Simulation summary

- Tb<sub>3</sub>PmS<sub>6</sub> (space group P2<sub>1</sub>/m, No. 11): r2SCAN shifted to the HSE06 gap refractive index at 589 nm in a direction 3° from the a axis 2.66, refractive index along the b axis at 589 nm 2.69, index of refraction at 589 nm almost perpendicular to the ab-plane 2.70
- C<sub>8</sub>H<sub>4</sub>CuN<sub>4</sub>NiS<sub>4</sub> (space group P4<sub>2</sub>/mmc, No. 131): r2SCAN+rVV10 incompressibility K 22.4 GPa
- Sn<sub>3</sub>Zn<sub>4</sub>MgSr<sub>2</sub> (space group P-4m2, No. 115): r2SCAN meta-GGA modulus of the magnesium nuclear quadrupole coupling e²Qq/h 6.95 MHz, highest Mg NQR frequency 2.09 MHz
- Sc4PdCu2Al (space group R-3m): r2SCAN meta-GGA volume-normalised absorption cross-section of a small spherical particle in water over 400–700 nm 22 μm²/μm³, volume-normalised absorption cross-section of a small spherical particle in water over 700–1350 nm 8.2 μm²/μm³
- ZnCu<sub>6</sub>Ti (space group C2/m, No. 12): r2SCAN meta-GGA (ρλ)_max (worst transport axis) 28.2 ×10⁻¹⁶ Ω m²
- AgMnP<sub>2</sub>O<sub>8</sub> (space group C2/m, No. 12): r2SCAN+U energy above the convex hull 16 meV per atom, crystallographic density D<sub>x</sub> 4.23 g/cc
- Ga<sub>4</sub>IrMg (space group C2/m, No. 12): r2SCAN meta-GGA calculated E<sub>gap</sub> with SO coupling 0.00 eV
- Rb4SrMn3F12 (space group Im-3m): r2SCAN+U closest Mn–F contact distance 2.04 Å, closest Sr–F contact distance 2.32 Å, closest Rb–F contact distance 3.08 Å
- AlInP<sub>2</sub> (space group P-4m2, No. 115): r2SCAN + spin-orbit coupling hole-band spin splitting 0.00 meV, Δ<sub>SO</sub> (conduction band) 0.054 eV, spin splitting of the conduction band 1 meV, conduction-band spin-splitting coefficient α 0.11 eV Å
- PbCdI4 (space group C2/m, no. 12): r2SCAN shifted to the HSE06 gap + spin-orbit coupling refractive index in the long-wavelength limit 2.41, electronic part of the relative permittivity (ε<sub>el</sub>) 5.82, refractive index n (λ = 589 nm) 2.64, long-wavelength birefringence 0.107, refractive-index anisotropy at 589 nm 0.152, direct absorption edge (α = 1 μm⁻¹) 2.73 eV
- defect chalcopyrite In<sub>2</sub>HgTe<sub>4</sub>: HSE06 hybrid DFT calculated electronic band gap 1.3 eV; vs measured: band gap = 0.86 eV (defect chalcopyrite (uncertain), 298 K)
- Sc3Cu4Zn2 (space group C2/m): r2SCAN meta-GGA (remark: metallic, and in good metals electrons carry most of the heat) B/G ratio 3.51, longitudinal sound velocity v<sub>L</sub> 4.65 km s⁻¹, transverse speed of sound 2.11 km s⁻¹, average sound velocity 2.38 km s⁻¹, Debye temperature T<sub>D</sub> 282 K, κ<sub>min</sub> 0.78 W m-1 K-1
- ZnHgSe<sub>2</sub> (space group R3m, No. 160): r2SCAN + spin-orbit coupling hole-band spin splitting 4 meV, valence-band spin-splitting constant 0.10 eV Å, spin splitting of the conduction band 0.00 meV, conduction-band spin-splitting coefficient α 0.23 eV Å
- AuNiCa<sub>2</sub>N (space group P4/mmm, No. 123): r2SCAN meta-GGA volume-normalised absorption cross-section of a small spherical particle in water over 400–700 nm 27 μm²/μm³, volume-normalised absorption cross-section of a small spherical particle in water over 700–1350 nm 5.8 μm²/μm³
- La2SnSi (space group P21/m), 119Sn Mössbauer spectrum: r2SCAN meta-GGA Sn isomer shift relative to CaSnO<sub>3</sub> or SnO<sub>2</sub> 1.92 mm/s, Mössbauer quadrupole splitting of tin 1.44 mm/s, electric field gradient V<sub>zz</sub> at Sn -16.2 ×10²¹ V/m², η<sub>Q</sub>(Sn) 0.65
- Sn<sub>5</sub>TeSe<sub>4</sub> (space group I4, No. 79): r2SCAN shifted to the HSE06 gap + spin-orbit coupling refractive index at 589 nm (E ⊥ c) 5.18, index of refraction for c-polarized light (589 nm) 4.27